First-principles data

With r²SCAN+rVV10, we obtain for C18H16MnN5O4 (space group P-1) an elastic constant C24 of 0.3 GPa, an elastic constant C25 of -1.7 GPa, an elastic constant C26 of -3.3 GPa, an elastic constant C34 of 3.0 GPa, an elastic constant C35 of 4.2 GPa and an elastic constant C36 of 7.7 GPa.

With r2SCAN meta-GGA, we obtain for the Zr-Ti-Ta-Nb compound ZrTiTaNb (space group F-43m) a free-carrier plasma frequency of 5.71 eV, a root-mean-square Fermi velocity of 4.42 ×10⁵ m/s, a resistivity–mean free path product (ρλ) of 7.12 ×10⁻¹⁶ Ω m² and a transport spin polarization Pt of 21 %.

With r2SCAN meta-GGA, we obtain for the barium tungsten nitride Ba3WN4 (space group Pbca) an avg. Bader vol. (Ba) of 27.1 Å^3, an avg. Bader vol. (W) of 12.5 Å^3 and an avg. Bader vol. (N) of 19.9 Å^3.

Calculations on the Ba-Pd-Ga compound BaPd4Ga8 (space group I4/mmm) with r2SCAN meta-GGA yield a PDOS(EF) of barium 5d orbitals per eV per atom of Ba of 0.51, a PDOS(EF) of palladium 4d orbitals per eV per atom of Pd of 0.26, a PDOS(EF) of gallium 4s orbitals per eV per atom of Ga of 0.077 and a PDOS(EF) of gallium 4p orbitals per eV per atom of Ga of 0.22.

With r²SCAN+rVV10, we obtain for C18H28Cl4N4O10S2Zn (space group P-1) a 3p orbital population per Cl atom (occupied states) of 5.0 and an occupied Cl 3p band center relative to the valence band maximum of -2.99 eV.

Calculations on NaGa(SO4)2 (space group C2/m) with r2SCAN meta-GGA yield an average volume per atom of 11.9 Å3/atom.

With r2SCAN meta-GGA, we obtain for LaMg3Pt2 (space group Immm) an unscreened Drude plasma energy of 3.58 eV, a minimum unscreened plasma energy over polarizations of 2.60 eV, a position of the lowest plasmon resonance of 11.71 eV, a localized surface plasmon resonance quality factor −ε1/ε2 at 633 nm of 0.64, a total solar absorptance of an opaque surface of 34 % and a visible transmittance T_vis at a film thickness of 10 nm of 36 %.

Calculations on the rubidium yttrium magnesium telluride RbYMgTe3 (space group P21/m) with r²SCAN+rVV10 yield an E above hull of 24 meV atom⁻¹, an E_coh of 3.84 eV atom⁻¹, a crystal density of 4.38 g/cm3 and an energy of formation including the spin-orbit interaction of -1.417 eV atom⁻¹.